Computed values

PBEsol gives MoW₃S₄Se₄ (space group P3m1) (ε_biax = -2% in the (0001) plane) a m_e* of 0.45 m_0.